First-principles data

Calculations on an O atom (bonded to 1 In, 1 Ga and 1 Zn; 3.54 Å from the defect) at an O vacancy holding two H (charge +2; as one H on metal and a hydroxyl; the missing O was bonded to 2 Ga and 1 Zn; nearest metals Ga at 2.0 Å, Zn at 2.1 Å, Ga at 2.5 Å, Ga at 3.1 Å and In at 3.4 Å) in a-InGaZnO4 with r²SCAN (remark: not checked against measurements; a learned potential made the glass; without the cell's charged background, about 0.2 eV higher per unit of positive charge; with the core hole its sign may differ) yield an initial-state O 1s core-level binding energy shift relative to the O average in the defect-free film of -0.01 eV and an initial-state contribution to the O 1s binding energy shift, referenced to the same atom with no defect present of 0.17 eV.